Simulation summary

| compound | symmetry | functional | V/N [Å³/atom] |
|---|---|---|---|
| ScLu2O3 | Pmmn, #59 | r2SCAN | 16 |
| Sr2CuTaO6 | C2/m | r²SCAN+U | 12 |